DFT results

r²SCAN+U run on ZnMn11O16 in C222 finished: shear modulus of elasticity = 53 GPa, modulus of elasticity in tension = 141 GPa
r²SCAN+rVV10 run on CuMgInTe3 in C222 finished: shear modulus of elasticity = 18 GPa, modulus of elasticity in tension = 47 GPa
r²SCAN run on NbNiP in Pnma finished: shear modulus of elasticity = 105 GPa, modulus of elasticity in tension = 274 GPa
r²SCAN run on Ba3In2Sn2 in Immm finished: shear modulus of elasticity = 20 GPa, modulus of elasticity in tension = 49 GPa
r²SCAN run on La2Ir2Si in C2/c finished: shear modulus of elasticity = 31 GPa, modulus of elasticity in tension = 86 GPa
r²SCAN+rVV10 run on ErAgSn2 in P4/mmm finished: shear modulus of elasticity = 27 GPa, modulus of elasticity in tension = 73 GPa
r²SCAN run on La2PdO4 in Cmce finished: shear modulus of elasticity = 32 GPa, modulus of elasticity in tension = 89 GPa
r²SCAN run on Gd2MgCo2 in Cmmm finished: shear modulus of elasticity = 28 GPa, modulus of elasticity in tension = 72 GPa